1. Pt3IrSi4 (Pm): rSCAN density of electronic states g(E) within roughly 0.2 eV on either side of the Fermi level 0.228 states/eV per atom
2. WCu (Cmmm), on the lattice of WAg: PBE density of electronic states g(E) within roughly 0.2 eV on either side of the Fermi level 0.717 states/eV per atom, average Fermi velocity 5.318 10⁵ m/s
3. PtNiAl$_{2}$ (P2$_{1}$), -1.6% biaxial strain in the (010) plane: PBEsol density of electronic states g(E) within roughly 0.2 eV on either side of the Fermi level 0.218 states/eV per atom, strain-induced change in total energy 7.167 meV atom⁻¹, ⟨σ$_{∥}$⟩ (tension positive) -5.451 GPa
4. Pd$_{2}$Au (Cmcm), at 8 GPa: r2SCAN density of electronic states g(E) within roughly 0.2 eV on either side of the Fermi level 1.093 states/eV per atom